First-principles data

With DFT-r2SCAN, we obtain for Na22Sb7S31 (P1, triclinic) a volume of 25 Å³/atom.
With DFT-r2SCAN, we obtain for a (011)-oriented surface of YPd4Cu6Au2 (Immm, orthorhombic) a surface energy of 1.4 J/m2.